DFT results

Crystal	Symmetry	Case	Method	Remark	Result
individual Os atom on the (110) surface of Rh	-	-	transition-state theory on r2SCAN+rVV10 with PBEsol's prefactor	this method missed its lab check on barriers; functionals disagree on its spin; the slab's magnetism may be an artefact	rate per path of hopping in the easiest direction (25 °C) 200 s⁻¹; rate per path of hopping in the easiest direction (100 °C) 19000 s⁻¹; rate per path of hopping in the easiest direction (250 °C) 3.5e+06 s⁻¹; rate per path of hopping in the easiest direction (400 °C) 6.3e+07 s⁻¹
reactant complex of the gas-phase abstraction Ru(cymene)(tmm) + F → Ru(cyclo[C(CH(CH3)2)CHCHC(CH2)CHCH])(tmm) + HF	-	doublet; cymene: p-cymene, tmm: trimethylenemethane	ωB97M-V//ωB97X-D3(BJ)	not checked against measurements	enthalpy at 298 K relative to the separated reactants -220.0 kJ/mol
hafnium silicate	I4$_{1}$/amd	Y$_{\mathrm{Hf}}$-Y$_{\mathrm{Hf}}$ associate, charge 0, spin 1, about C2h symmetry, nucleus: O with 1 Si at 1.59 Å, 1 Hf at 2.10 Å and 1 Y at 2.36 Å, 2.49 Å from the atom with the most spin, mean of 2 alike	hybrid DFT (HSE06)	-	principal ¹⁷O hyperfine value (smallest in size) 1.65 MHz; principal ¹⁷O hyperfine value (middle in size) 2.06 MHz; principal ¹⁷O hyperfine value (largest in size) -4.18 MHz; core-polarization part of the isotropic ¹⁷O hyperfine coupling 1.68 MHz
amorphous indium gallium zinc oxide (In:Ga:Zn = 2:1:1 in atomic ratio) with interstitial oxygen	-	site hosting a peroxide (O₂²⁻) unit at defect charge 0, one O lying 2.12 and 2.22 Å from two In atoms, the other 2.01 Å from Zn and 2.16 Å from In	DD-PBE0	a learned potential made the glass; not checked against measurements, and a related check on crystals missed; a single hole may be bound too weakly; one site in one model	transition level below conduction band (0/-1) 0.31 eV; transition level below conduction band (-1/-2) 1.12 eV; transition level above valence band (-1/-2) 1.99 eV